First-principles data

Formula  Symmetry  Functional  Remark  Magnetization M [μB/atom]
Mg4Ga2N  I41/amd  r²SCAN  -  0.00
K2Cu2ZrS4  No. 12  r2SCANh  -  0.00
Co3Al2Si  No. 164  r²SCAN  -  0.25
Ag2CdSiTe2Se2  No. 5  r2SCAN+rVV10  -  0.00
LiMn4O8  No. 8  r2SCAN+U  -  0.00
δ-MoN  P63mc  r²SCAN  -  0.00
Mn3ZnN antiperovskite  -  r2SCAN+rVV10  the magnetic order is undecided  0.00
Hg2NpO4  No. 14  r2SCAN+rVV10  -  0.00
Cu2GeO3  Cc  r²SCAN  -  0.00
Y5Ir2Au  No. 140  r²SCAN  -  0.00
Ba2Zn(PO4)2  No. 14  r²SCAN  -  0.00
HfNi2B2  No. 139  r²SCAN  -  0.00